Simulation summary

Q: What does hybrid DFT (HSE06) give for a near-interfacial V_Ge center in a GeO2-on-Ge(001) stack (site in the amorphous GeO2 film, 0.1 Å off interface 2, bonds to 1 germanium and 3 oxygen) (remark: one site in one model; a metastable level; the defect moves or rebonds away from this site; this method missed its lab check)?
A: The vertical level above valence band of Ge (charge -1 to -2) is 0.70 eV, the relaxation energy after the vertical transition (charge -1 to -2) is 0.28 eV, the vertical level above valence band of Ge (charge -2 to -1) is 0.22 eV, the relaxation energy after the vertical transition (charge -2 to -1) is 0.21 eV and the mass-weighted displacement ΔQ between the charge states (-1/-2) is 4.0 amu^½ Å.